compound  symmetry  case  method  remark  result
sapphire (aluminum oxide)  -  Fe replacing Al, charge -1, spin 2, about C1 symmetry, nucleus: Al with 6 O at 1.86 to 1.98 Å, 3.43 Å from the atom with the most spin  r2SCAN on HSE06 geometries  the isotropic part lacks core polarization  isotropic ²⁷Al hyperfine coupling a 2.03 MHz; axial ²⁷Al hyperfine coupling b (A∥ = a + 2b) 0.61 MHz
O at an interstitial site in low-density amorphous InGaZnO4, ρ = 5.24 g cm⁻³  -  site that forms a peroxide in charge state 0, with O–In bond lengths of 2.15 and 2.43 Å for one O and 2.15 and 2.23 Å for the other, E_F at the CBM, referenced to ½O2  HSE06 hybrid DFT  a learned potential made the glass; not checked against measurements, and a related check on crystals missed; one site in one model; includes a lasting rearrangement of the glass  formation energy (charge -2) -1.37 eV
a-SiO2 with an OH site density of 4.1 sites/nm²  -  reaction O-H* + Ru(tmm)(CO)3 → O-Ru(CO)3(tmm·H)* (Ru(tmm)(CO)3 = tricarbonyl(trimethylenemethane)ruthenium) at a full inhibitor layer of acetic acid (bound by AcOH + OH* → C2H3O2* + H2O; 3.4 per nm²), less one molecule per cell,, surface cell area 1.45 nm², p = 10 Pa  transition-state theory on r2SCAN+rVV10  not checked against measurements; one patch of a glass that a learned potential made; the product can fall back, so it assumes a further step that takes 1 s; the slab has a lower form; with estimated vibrations  log10 of the net rate per site in s⁻¹, ignoring competing reactions (150 °C) -10.8; log10 of the net rate per site in s⁻¹, ignoring competing reactions (250 °C) -11.1; log10 of the net rate per site in s⁻¹, ignoring competing reactions (350 °C) -11.6
zinc-blende Si0.5Ge0.5  F-43m, no. 216  defect pair of C replacing Si and the Si vacancy, an ordered alloy, charge -1, spin 1/2, about Cs symmetry, nucleus: C with 4 Ge at 2.07 to 2.09 Å, part of the defect, 4.51 Å from the atom with the most spin  HSE06 hybrid DFT  the ground state is unsure; may be spin-contaminated  net spin on the atom (in its Voronoi cell) -0.035 electrons; net s spin on the atom (in its PAW sphere) -0.004 electrons; net p spin on the atom (in its PAW sphere) -0.014 electrons
dimerized Si(100) (2×1) fully covered by OH/H pairs, one per dimer, with the OH groups in line along one side of the row  -  C atom (in C7H6O; bonded to 3 C) of reacted benzaldehyde (inserted into a surface Si-Si bond), adsorption density 0.85 nm⁻²  r2SCAN ΔSCF on r2SCAN+rVV10 geometries  not checked against measurements; other products may be lower  core-level C 1s binding-energy shift (relative to C bonded to 3 C in gaseous benzaldehyde) -1.69 eV; initial-state part of the C 1s shift (relative to C bonded to 3 C in gaseous benzaldehyde) -0.19 eV; final-state (screening) part of the C 1s shift (relative to C bonded to 3 C in gaseous benzaldehyde) -1.50 eV
gaseous WBr2  -  name: tungsten dibromide  B2GP-PLYP-D3(BJ)//ωB97X-D3(BJ)  not checked against measurements; a ground state's spin is unsure  adiabatic electron affinity 1.96 eV; anion vertical detachment energy 2.17 eV
O(ads) on Mo(110) with an existing CO coverage of 10.7 nm⁻²  -  in-plane cell area 1.12 nm²  rev-vdW-DF2  this method missed its lab check on clean surfaces  formation energy (against H2O(g) and H2(g)) -1.04 eV; change in adsorption energy from the clean surface (positive if weaker) 0.79 eV
OH-terminated m-HfO2(-111) (terminal OH: 2.3 nm⁻², bridging OH: 2.3 nm⁻²)  -  surface Hf atom (bonded to 6 O, and to N of the adsorbate; 1.5 Å below the adsorbate-free surface's top heavy atom) beside the adsorbed product of the step O-H* + O-Hf(NEt2)3* → (O)2Hf(NEt2)2* + HNEt2 (earlier: Hf(NEt2)4 binds at O-H and loses NEt2 as HNEt2), adsorption density 0.76 nm⁻²  r2SCAN on r2SCAN+rVV10 geometries  the product may have lower forms  Bader charge of Hf (ground state) 2.63 e; Bader charge of Hf (with the core hole, counting its charge) 2.75 e
bond scission of adsorbed CH2CCH2 that gives CH2CCH* and H* on ruthenium (0001)  -  -  rev-vdW-DF2  this method missed its lab check  activation barrier from the adsorbed reactant 0.41 eV; energy of the transition state relative to the gas-phase reactant -2.17 eV
gas-phase dissociative ionization e⁻ + IrCp(C2Me2)(CO) → IrCp(CO) + MeC≡CMe⁺ + 2 e⁻  -  C2Me2: 2-butyne  PBE0-D3(BJ)//ωB97X-D3(BJ)  not checked against measurements; a ground state's spin is unsure  thermochemical threshold energy at 0 K 11.74 eV
InP  F-43m  slip by 1/6[11-2] on (111), in the glide set, with 10×10²⁰ free electrons per cm³  r2SCAN meta-GGA  not checked against measurements  unstable stacking fault energy (relaxed only along the normal) 1082 mJ/m²; fraction of the slip at the energy's maximum (relaxed only along the normal) 0.5; greatest restoring stress (relaxed only along the normal) 14.61 GPa; fault energy after the whole slip (relaxed only along the normal) 20.5 mJ/m²
clean (100) surface of TiN  -  Br atom (bonded to Hf, and to Ti of the surface; one of 4 alike) of intact adsorbed HfBr4, adsorption density 0.86 nm⁻²  r2SCAN ΔSCF on r2SCAN+rVV10 geometries  its lab check passed, but had no case like this  core-level Br 3d5/2 binding energy (from the Fermi level, calibrated to one measured line) 69.93 eV
amorphous mixed oxide of indium, gallium and zinc in the atomic proportions 1:3:2  -  In atom (bonded to 6 O; 3.35 Å from the defect) at interstitial H (charge -1; as a hydroxyl; nearest metals Zn at 2.6 Å, Ga at 2.6 Å, Ga at 2.7 Å, In at 3.3 Å and In at 3.3 Å)  HSE06 on r2SCAN geometries  such values missed their lab check, which had only other elements; a learned potential made the glass; metals trap two of the electrons, and in HSE06 such forms are almost never as stable as charge +1  quadrupole coupling C_Q of ¹¹⁵In 320 MHz
amorphous mixed oxide of indium, gallium and zinc in the atomic proportions 1:3:6  -  O atom (bonded to 1 Ga and 2 Zn at 1.83 to 1.96 Å), melt-quench model no. 1, without defects  r2SCAN with semicore states  such values missed their lab check; a learned potential made the glass  quadrupole coupling C_Q of ¹⁷O 5.65 MHz
uncovered (110) face of tungsten  -  O atom (bonded to 3 W of the surface; one of 3 alike) of reacted O3 (split into 3 × O (on W)), adsorption density 0.88 nm⁻²  RPBE ΔSCF on r2SCAN+rVV10 geometries  not checked against measurements; other products may be lower  core-level O 1s binding-energy shift (relative to O bonded to O in gaseous O3, after adding the adsorbate-free surface's work function) -6.31 eV
Br + Rb system (two neutral atoms in free space)  -  unrestricted formalism, lowest electronic state obtained  scalar-relativistic r2SCAN  -  net number of unpaired spins (1.4 Å apart) 0.00; net number of unpaired spins (1.5 Å apart) 2; net number of unpaired spins (1.6 Å apart) 2; net number of unpaired spins (1.8 Å apart) 0.00; net number of unpaired spins (2 Å apart) 0.00; net number of unpaired spins (2.2 Å apart) 0.00
Zr-substituted perovskite SrTiO3 (1 Zr on Ti sites per 4 formula units)  -  P1 phase, (110) film, biaxial strain of +2%  DFT-LDA  not checked against measurements; for one orientation of the dopants  strain energy relative to the stress-free cell 38.8 meV per formula unit; mean in-plane stress (positive if tensile) 5.3 GPa
β-phase Si3N4 (0001) surface with areal densities of 6.0 NH2/nm² and 6.0 NH/nm²  -  band of the rock of CH3 bonded to N (the 4th highest in wavenumber of 4 such; one mode per cell) at the reacting site after the step N-H* + SiMe2(NMe2)2 → N-SiMe2(NMe2)* + HNMe2, in-plane cell area of 1.5 nm²  rev-vdW-DF2  such values missed their lab check in r2SCAN+rVV10; the product may have lower forms  harmonic wavenumber 1047 cm-1